Pd7P3 (R-3, No. 148) was studied in rev-vdW-DF2, where its nearest-neighbour Pd-Pd distance equals 2.761 Å and its minimum P-Pd distance equals 2.307 Å.